First-principles data

Ba5Nb2O9 (I4/mmm, tetragonal) by r2SCAN → volume per atom 17 Å3/atom